Simulation summary

| Compound | Space group | Case | Functional | Remark | Magnetic moment [μB/atom] |
|---|---|---|---|---|---|
| MnHfO3 | R3c | - | PBEsol | not the ground state | 1.0 |
| VSSe | P3m1 | - | LDA | doubtful | 0.0 |
| trigonal Ca<sub>3</sub>Mn<sub>7</sub>BC | No. 164 | - | PBE | - | 1.2 |
| tetragonal ScVZn<sub>2</sub> | No. 123 | opposite spins on successive (100) layers | LDA | - | 0.0 |